bilayer of GaSe-type Ga2SSe (Se-Ga-Ga-S from the bottom) on GaS midway between AbbA BaaB and AbbA CbbC stacking, registry given bottom first, anions in caps, strained to a shared lattice constant a by LDA (remark: not checked against measurements) => ΔE relative to AbbA BaaB stacking 14.10 meV per unit cell, interlayer distance between facing atomic planes 3.227 angstrom, Δφ (electrostatic potential in vacuum, above minus below) -204.5 mV
bilayer of GaSe-type In2SSe (Se-In-In-S from the bottom) on GaSe-type In2SSe (S-In-In-Se from the bottom) in AbbA AccA stacking, registry given bottom first, anions in caps by r2SCAN+rVV10 (remark: not checked against measurements) => ΔE relative to AbbA BaaB stacking 78.50 meV per unit cell, interlayer distance between facing atomic planes 3.849 angstrom
a bilayer of GaSe-type GaInSe2 (Se-Ga-In-Se from the bottom) in AbbA AccA stacking, sites lettered from the bottom, anions in capitals by rev-vdW-DF2 (remark: not checked against measurements; sensitive to the choice of valence shells) => ΔE relative to AbbA BaaB stacking 73.22 meV per unit cell, interlayer distance between facing atomic planes 3.804 angstrom
bilayer of GaSe-type In2SeTe (Se-In-In-Te from the bottom) on GaSe-type In2SeTe (Te-In-In-Se from the bottom) with its upper layer shifted 7/12 of the cell's long diagonal from AbbA AccA stacking, sites lettered from the bottom, anions in capitals, AbbA BaaB is at 1/3 by r2SCAN+rVV10 (remark: not checked against measurements) => ΔE relative to AbbA BaaB stacking 11.92 meV per unit cell, interlayer distance between facing atomic planes 3.096 angstrom
bilayer of GaSe-type GaInTe2 (Te-Ga-In-Te from the bottom) on GaSe-type GaInTe2 (Te-In-Ga-Te from the bottom) with its upper layer shifted 5/6 of the cell's long diagonal from AbbA AccA stacking, sites lettered from the bottom, anions in capitals, AbbA BaaB is at 1/3 by r2SCAN+rVV10 (remark: not checked against measurements) => ΔE relative to AbbA BaaB stacking 59.16 meV per unit cell, interlayer distance between facing atomic planes 3.981 angstrom